First-principles data

According to HSE06, substitutional Rh on the Al site (RhAl) in ordered In$_{0.25}$Al$_{0.75}$P (space group No. 215) (an ordered alloy) (remark: less sure for a partly filled d or f shell; a charge may not be stable; the host's gap may be too narrow) has an ε(2+/1+) − E$_v$ of 0.07 eV and an E$_c$ − ε(2+/1+) of 2.33 eV. According to DD-RSH-CAM, substitutional Nb on the Be site (NbBe) in wurtzite BeO (remark: less sure for a partly filled d or f shell; the host's gap may be too wide) has an ε(3+/2+) − E$_v$ of 3.72 eV, an E$_c$ − ε(3+/2+) of 7.95 eV, an ε(2+/1+) − E$_v$ of 4.91 eV, an E$_c$ − ε(2+/1+) of 6.75 eV, an ε(1+/0) − E$_v$ of 7.76 eV and an E$_c$ − ε(1+/0) of 3.90 eV. According to HSEsol, Ga on Si's site next to Sc on Si's site in 4H-SiC (space group P63mc) (in its lowest form at each charge) (remark: the pair may not be bound; its two charges lie on unlike sites or axes; not checked against measurements) has an ε(1−/2−) − E$_v$ of 1.23 eV, a pressure coefficient of ε(-1/-2) − E$_V$ of 7 meV/GPa and a shift per unit pressure of the (-1/-2) trap depth measured from the conduction band edge, E$_C$ − E$_T$ of -5 meV/GPa. At the HSE06 level, Au at an interstitial site ($\mathrm{Au_{i}}$) in ordered Ga$_{0.125}$Al$_{0.875}$N (space group No. 8) (an ordered alloy) (remark: a lower state may be missing; not converged with the cell's size; spin-orbit coupling matters here, and is left out; less sure for a partly filled d or f shell; the host's gap may be too narrow; this method missed its lab check) shows an ε(1+/1−) − E$_v$ of 4.34 eV and an E$_c$ − ε(1+/1−) of 0.89 eV. According to DD-r²SCAN, substitutional As on the Ga site (AsGa) in zinc-blende GaP (space group No. 216) (net spin 1 μB at charge +1 and 0 μB at charge 0) has an ε(1+/0) − E$_v$ of 1.18 eV and an E$_c$ − ε(1+/0) of 1.17 eV. At the DD-r²SCAN level, a defect pair of a substitutional Bi impurity and a substitutional Bi impurity (BiGe–BiGe) in diamond-cubic Ge (in its lowest form at each charge) (remark: the pair may not be bound) shows an ε(2+/0) − E$_v$ of 0.38 eV, a pressure coefficient of ε(+2/0) − E$_V$ of -11 meV/GPa and a shift per unit pressure of the (+2/0) trap depth measured from the conduction band edge, E$_C$ − E$_T$ of 59 meV/GPa. According to r²SCAN+rVV10 on r²SCAN geometries, an extra Zn atom in borophosphosilicate glass with three B and two P to 14 Si (mean over cells' lowest sites) (remark: not checked against measurements; the glass is a bond-switching model) has an ε(2+/1+) − E$_v$ of 2.46 eV and an ε(1+/0) − E$_v$ of 2.68 eV. According to PBEsol on r²SCAN geometries, Co_i in amorphous Hf$_2$Si$_2$O$_5$N$_2$ (mean over cells' lowest sites) (remark: not checked against measurements; a learned potential made the glass; charge or spin leaves the guest in some cells; this method may prefer other sites) has an ε(3+/2+) − E$_v$ of 0.14 eV. At the HISS level, Fe at an interstitial site ($\mathrm{Fe_{i}}$) in alpha-Al$_2$O$_3$ (space group No. 167) (net spin 1 μB at charge -1 and 2 μB at charge -2) (remark: one charge is never the lowest (negative U); the spin is unsure; this method missed its lab check) shows an ε(1−/2−) − E$_v$ of 7.91 eV and an E$_c$ − ε(1−/2−) of 1.54 eV. At the r²SCAN with HSE06 band edges level, Pt on Zr's site in HfZrO4 (space group P-1) (an ordered alloy) (remark: spin-orbit coupling matters here, and is left out; less sure for a partly filled d or f shell; a lower state may be missing; the carriers may be the host's own; a charge may not be stable; the host's gap may be too narrow) shows an ε(2+/1+) − E$_v$ of 0.34 eV and an E$_c$ − ε(2+/1+) of 5.04 eV. At the HISS level, an As-on-Ga antisite defect (AsGa) in CuAu-type In$_{0.5}$Ga$_{0.5}$As (net spin 0 μB at charge +2 and 1 μB at charge +1) (remark: this method missed its lab check) shows an ε(2+/1+) − E$_v$ of 0.44 eV and an E$_c$ − ε(2+/1+) of 0.50 eV. According to DD-r²SCAN, a defect pair of substitutional F on the O site and the O vacancy (FO–VO) in alpha-quartz SiO$_2$ (net spin 1 μB at charge +2 and 0 μB at charge +1, in a metastable form at charge +2) (remark: one charge is never the lowest (negative U); the pair isn't bound at some charges) has an ε(2+/1+) − E$_v$ of 1.75 eV and an E$_c$ − ε(2+/1+) of 8.84 eV.